formula  space group  system  theory  remark  ionization potential [eV]
Hg3SSe2(100) slab  Cmc2_1  19.2-Å-thick slab  N12-SX  -  5.6
SrMg2As2(10-11) slab  P-3m1  10.1-Å-thick slab  HISS  -  4.4
Cd4HgSe5(100) slab  I-4m2  6.5-Å-thick slab  LDA  -  5.6
Cs4Cl3Br(100) slab  I4/mmm  7.0-Å-thick slab  r2SCAN  -  5.8
KTlS  P21/m  (100) surface, 11.1 Å film  LDA  -  3.7
Al5P3As2(010) slab  Cm  7.8-Å-thick slab  r2SCAN  -  5.9
SbAsTe3  C2/m  isolated sheet, 1L  LDA  -  4.7
CdO  P63/mmc  (0001) surface, 7.1 Å film  HSE12  doubtful: this k-mesh is coarse for a metal  6.2
ZrSSe(010) slab  Pnma  3.8-Å-thick slab  PBEsol  -  6.0
CdHg3Se2Te2  R3m  (11-20) surface, 11.2 Å film  r2SCAN  -  5.3
RbNiBr3  P63/mmc  (11-20) surface, 14.5 Å film  HSEsol  not the ground state  6.8
Cd3Hg2S2Te3  R3m  (11-20) surface, 4.4 Å film  mBEEF  -  5.7